## Ti₂Nb₈Ge₃Si₃ (P1, No. 1), neutral antisite Ti on the Si sublattice (site 1 of 2), 32-atom cell, μi = μi(pure element)
r2SCAN+D3(BJ)-ATM+SOC results
remark: doubtful: it includes the strain energy of another functional's geometry
formation energy: 2.54 eV

## Pb₄Cd₃S₅Te₂ (P1, No. 1), neutral S vacancy defect (site 4 of 5), 28-atom cell, μi = μi(pure element)
DFT-HSE06 results
remark: doubtful: it includes the strain energy of another functional's geometry
formation energy: 2.06 eV

## Sc₆InAlN₈ (Cm, No. 8), neutral Sc vacancy defect (site 5 of 6), 32-atom cell, μi = μi(pure element)
rev-vdW-DF2 results
remark: doubtful: it includes the strain energy of another functional's geometry
formation energy: 9.41 eV

## La₂Pt₂SbP (P3m1, No. 156), neutral antisite Sb on the P sublattice, 24-atom cell, μi = μi(pure element)
DFT (LDA) results
remark: doubtful: it includes the strain energy of another functional's geometry
formation energy: 0.00 eV

## Zr2VCo3 (R-3m), neutral V-on-Zr antisite, 24-atom cell, from the pure elements
DFT-r2SCAN results
remark: doubtful
formation energy: 0.54 eV

## In3AlP3Sb (Pm), neutral Al-on-Sb antisite, 32-atom cell, from the pure elements
DFT-r2SCAN results
formation energy: 1.72 eV

## MgSn₅ (P6̄2m, No. 189), neutral Sn vacancy defect (next to 2 Mg and 10 Sn), 36-site supercell, μ_Mg at the Mg-rich limit
DFT-PBEsol results
formation energy: 0.51 eV

## FeCoNi₄ (Pmm2, No. 25), neutral H interstitial, 36-atom cell, μi = μi(pure element)
DFT-PBEsol results
formation energy: -0.03 eV

## Mg₃Pd₁₂Al (P4/mmm, No. 123), neutral Pd vacancy defect (site 4 of 5), 32-atom cell, μi = μi(pure element)
r2SCAN-L results
remark: doubtful: it includes the strain energy of another functional's geometry
formation energy: 1.06 eV

## As₂SSe₂ (R3̄m, No. 166), neutral Li interstitial, 35-atom cell, μi = μi(pure element)
r2SCAN+D4 results
remark: doubtful: it includes the strain energy of another functional's geometry
formation energy: -0.88 eV

## Zr₂NiSi₃ (Fmmm, No. 69), neutral Si vacancy defect (site 2 of 2), 24-atom cell, μi = μi(pure element)
DFT-HSE06 results
remark: doubtful: it includes the strain energy of another functional's geometry
formation energy: 2.21 eV

## H₂ZnSO₅ (C2/c, No. 15), neutral S vacancy defect, 36-atom cell, μi = μi(pure element)
DFT-HSE06 results
remark: doubtful: it includes the strain energy of another functional's geometry
formation energy: 14.83 eV

## HfSn₃S₆Se₂ (P3m1, No. 156), neutral antisite S on the Sn sublattice (site 3 of 3), 36-atom cell, μi = μi(pure element)
HSE06+D3(BJ) results
remark: doubtful: it includes the strain energy of another functional's geometry
formation energy: 3.85 eV

## SbSI (C2/m), neutral He interstitial, 36-atom cell, from the pure elements
PET-OMat-S+D3(BJ) (machine-learned potential) results
formation energy: 0.39 eV

## GaAl₃PAs₃ (P3m1, No. 156), neutral As vacancy defect (next to 3 Al and 1 Ga), 32-atom cell, μi = μi(pure element)
r2SCAN+D4 results
formation energy: 4.27 eV

## BaHgSnS4 (Ama2), neutral Hg interstitial, 28-atom cell, from the pure elements
WC results
remark: doubtful: it includes the strain energy of another functional's geometry
formation energy: 0.95 eV